DFT results

| formula | case | functional | remark | result |
|---|---|---|---|---|
| Ge(111), with one H on each top Ge atom | etch step (*Ge)GeCl3 + H(g) → *Ge• + GeHCl3(g) (H• breaking the last Ge-Ge back bond), 1.25 nm² cell | r2SCAN+rVV10 | - | zero-point correction to the adsorption energy before reaction 0.03 eV |
| anatase TiO₂(001) without adsorbates | etch step COF2(g) → COF (on 1 O and 1 Ti) + F (on 1 Ti) (COF2 breaking its C-F bond), 1.28 nm² supercell | r2SCAN+rVV10 | the adsorbed state is a chemically bound adduct; the path starts from an adduct; the surface is metastable, as it has a lower form | zero-point correction to the adsorption energy before reaction 0.07 eV |
| Si(100)-(2×1), with one Cl on each dimer atom | etch step ClF(g) → Cl (on the site's neighbour Si and a further Si) + F (on the site's own Si), with the surface's Si-Si parted, and Si-Cl formed (the first reaction of ClF near the Si-Si dimer bond of (*Si)2(*SiCl)SiCl), 1.18 nm² cell | r2SCAN+rVV10 | - | ZPE correction to the reactant adsorption energy 0.02 eV |
| hydroxylated α-Al₂O₃(0001) slab carrying 15.3 bridging OH groups per square nanometre | reaction O-H* + NbF5 → O-NbF4* + HF (first ligand exchange), cell area 1.37 nm² | r2SCAN+rVV10 | includes a rearrangement of the surface; other bonds change too | zero-point energy correction to the adsorption energy before reaction 0.05 eV |
| α-AlF₃(01-12) plus one AlF₃ unit | ligand transfer F* + AlCl(CH3)2 → Cl* + AlF(CH3)2, which hands Cl to the added Al atom (originally bonded to 5 F; already with 1 Cl in place of as many F), 1.92 nm² supercell | r2SCAN+rVV10 | - | zero-point correction to the adsorption energy before reaction 0.02 eV; zero-point energy correction to the reaction energy, from separated reactants to separated products -0.01 eV |
| 2×1-reconstructed Si₀.₅Ge₀.₅(100) surface, one F per dimer atom | etch step (*Si)SiF3 + F2(g) → *SiF + SiF4(g) (F2 breaking the last Si-Si back bond; once the site has reacted with 2 F2), one Si at the site starts with bonds of 1.56, 1.59 and 1.60 Å to F and 2.34 Å to another Si, simulation cell of 1.22 nm² | r2SCAN+rVV10 | one random arrangement of the alloy | zero-point correction to the adsorption energy before reaction 0.03 eV |
| hydroxylated monoclinic HfO2(-111), with 2.3 terminal OH and 2.3 bridging OH per nm² | reaction O-H* + GaMe3 → O-GaMe2* + CH4 (first ligand exchange), 1.31 nm² cell | r2SCAN+rVV10 | includes a rearrangement of the surface; other bonds change too | zero-point energy correction to the adsorption energy before reaction 0.08 eV |